Simulation summary

According to B3LYP, Mg3Cd3S4Te2 [P3m1] has a computed maximum gap around the Fermi energy of 1.230 eV and a computed highest occupied to lowest unoccupied eigenvalue gap of 1.230 eV.

At the MS-PBEl level, V2Nb2C3Si [P3m1] shows a DOS within ~0.4 eV of E$_F$ of 0.526 states/eV per atom.

According to r2SCANh, chlorine substituting for sulfur in Cu$_2$ZnSiS$_2$Se$_2$ [C2, #5] (25% Cl doping) has a computed maximum gap around the Fermi energy of 1.164 eV, a computed highest occupied to lowest unoccupied eigenvalue gap of 1.164 eV, a total magnetic moment per cell of 1 μ_B and a highest spin moment of any atom of 0.267 μ_B.

According to DFT-r2SCAN, Ca$_3$Mg$_2$Ga [Cmmm, #65] has a volume per atom of 28.5 Å³/atom.